Simulation summary

| Compound | Case | Functional | Remark | Result |
|---|---|---|---|---|
| β-Si3N4(0001) slab capped with 6.0 NH2/nm² and 6.0 NH/nm² | etch step (*N)2(*NH)SiH + HF(g) + H2O(g) → (*N)2(*NH)SiF + H2(g) + H2O(g) (HF replacing H, with H2O as the proton's relay), in-plane cell area of 1.50 nm² | r²SCAN+rVV10 | charges from the smooth valence density | Bader charge on the reacting Si in the TS 3.04 e; Bader charge on the reacting F in the TS -0.83 e; Bader charge on the reacting O in the TS -1.24 e |
| α-cristobalite SiO2(101) with an F coverage of 4.9 nm⁻² | ligand transfer F* + HCl → Cl* + HF, which hands Cl to a top Si atom (originally bonded to 3 O and 1 F), cell area 1.63 nm² | r²SCAN+rVV10 | - | Bader charge on the reacting Si atom in the transition state 3.31 e; Bader charge on the reacting F atom in the transition state -0.79 e; Bader charge on the reacting H atom in the transition state 0.60 e; Bader charge on the reacting Cl atom in the transition state -0.61 e |